DFT results

Task: estimate the DFT-PBEsol result for Ta segregated at the fcc Cu Σ5 (310)[001] symmetric tilt GB (1.24 solute atoms per nm²) (remark: the same calculation in r2SCAN missed its lab check).
Answer: segregation energy at the most favorable segregation site, referenced to the lowest-energy bulk Cu site (negative means segregation is favorable) -1.10 eV